[HSE06-D3(BJ)//r2SCAN+rVV10 with a ωB97M-V cluster correction] (0001) face of β-Si3N4 bearing 6.0 NH2 and 6.0 NH per 100 Å², reaction N-H* + SiBr4 → N-SiBr3* + HBr (first ligand exchange), cell area 1.50 nm² (remark: not checked against measurements; includes a rearrangement after desorption): desorption energy of the gaseous product = -0.06 eV
[RPBE//r2SCAN+rVV10] OH-terminated α-cristobalite SiO2(101) with 4.9 OH nm⁻² as single silanols, reaction O-GaMe2* + AcOH → O-GaMe(OAc)* + CH4 (co-reactant's ligand exchange; following O-H* + GaMe3 → O-GaMe2* + CH4; the grafted Ga is bonded to one O and one OH of the surface), cell area 1.63 nm² (remark: not checked against measurements; includes a rearrangement after desorption): desorption energy of the gaseous product = -0.48 eV
[RPBE//r2SCAN+rVV10] hydroxylated HfO2 (monoclinic) (-111), 2.3 terminal + 2.3 bridging OH/nm^2, reaction O-Ta(NMe2)4* + H2O → O-Ta(NMe2)3(OH)* + HNMe2 (co-reactant's ligand exchange; following O-H* + Ta(NMe2)5 → O-Ta(NMe2)4* + HNMe2; the grafted Ta is bonded to one O and one OH of the surface), 1.31 nm² supercell (remark: not checked against measurements; includes a rearrangement after desorption): desorption energy of the gaseous product = -2.89 eV
[RPBE//r2SCAN+rVV10] SnF4(001), ligand transfer F* + BCl3 → Cl* + BFCl2, which hands Cl to a top Sn atom (originally bonded to 6 F; already with 2 Cl in place of as many F), 1.65 nm² cell (remark: not checked against measurements; includes a rearrangement after desorption; the product has a lower form): desorption energy of the gaseous product = -1.37 eV
[HSE06-D3(BJ)//r2SCAN+rVV10] bare InP(110) slab, etch step *In + *PH2 + HF(g) → *In-F + PH3(g) (HF turning PH2 into PH3; once the site has reacted with 2 HF), cell area 1.47 nm² (remark: not checked against measurements; a better way to the gas may need less): desorption energy of the gaseous product = 1.34 eV